Simulation summary

Calculations on Mo(PF2)2(PF3)(ads) → Mo(PF2)2(ads) + PF3(ads) on Mo(110) with harmonic transition-state theory on r²SCAN+rVV10//rev-vdW-DF2 (remark: the same calculation in rev-vdW-DF2 missed its lab check on barriers; a ligand is bound by another atom than usual; the saddle is mainly another motion than the bond's breaking; a reactant or product has no intact minimum; further bonds break past the saddle) yield a decadic logarithm of the forward rate coefficient in s⁻¹ at 200 °C of 11.8, a decadic logarithm of the forward rate coefficient in s⁻¹ at 300 °C of 11.9 and a decadic logarithm of the forward rate coefficient in s⁻¹ at 400 °C of 12.0.

With harmonic transition-state theory on r²SCAN+rVV10//rev-vdW-DF2, we obtain for the reaction Al(EtCp)Cl* → Al(EtCp)* + Cl* on Al-terminated RuAl(100) (remark: the same calculation in rev-vdW-DF2 missed its lab check on barriers) a decadic logarithm of the forward rate coefficient in s⁻¹ at 200 °C of 8.7, a decadic logarithm of the forward rate coefficient in s⁻¹ at 300 °C of 9.4 and a decadic logarithm of the forward rate coefficient in s⁻¹ at 400 °C of 9.9.

With harmonic transition-state theory on optB88-vdW//rev-vdW-DF2, we obtain for the decomposition step of surface-bound cyclic C(CCH2)CHCH(O)CHCH to cyclic C(CCH)CHCH(O)CHCH plus adsorbed H on Ru(10-11) (remark: the same calculation in rev-vdW-DF2 missed its lab check on barriers) a decadic logarithm of the forward rate coefficient in s⁻¹ at 200 °C of 9.5, a decadic logarithm of the forward rate coefficient in s⁻¹ at 300 °C of 10.1, a decadic logarithm of the forward rate coefficient in s⁻¹ at 400 °C of 10.6 and a log10(k_rev/s⁻¹) at 300 °C, per site at unit coverages of 6.8.

With harmonic transition-state theory on rev-vdW-DF2, we obtain for the elementary step Al(CH3)2Br* + * → Al(CH3)2* + Br* on Al3Ti(110) with Al termination (remark: this method missed its lab check on barriers; an adsorbate has partly split; only an estimate, as no saddle converged) a decadic logarithm of the forward rate coefficient in s⁻¹ at 200 °C of 13.0, a decadic logarithm of the forward rate coefficient in s⁻¹ at 300 °C of 13.1 and a decadic logarithm of the forward rate coefficient in s⁻¹ at 400 °C of 13.1.